Simulation summary

| Compound | Symmetry | Method | ∂Pa/∂T at constant strain at 300 K [MPa/K] | b-axis thermal pressure coefficient at 300 K [MPa/K] | c-axis thermal pressure coefficient at 300 K [MPa/K] |
|---|---|---|---|---|---|
| La3YO6 | R-3 | r2SCAN | 2.8 | 2.8 | 2.5 |